First-principles data

r2SCAN run on fluorite CaF2, interstitial As atom (As_i) (remark: the guest may have taken a host atom's site; this charge state isn't settled) finished: d_min(As–Ca), q = -3 = 2.62 angstrom